- Nb1 O4 Ru1 [Cmmm, #65]: BLYP calculated bandgap energy 0.0 eV
- (010)-oriented ordered Mg0.5Zn0.5O surface [Cmmm, #65], slab thickness = 7.9 Å: DFT (PBE) surface formation energy 3.0 J/m^2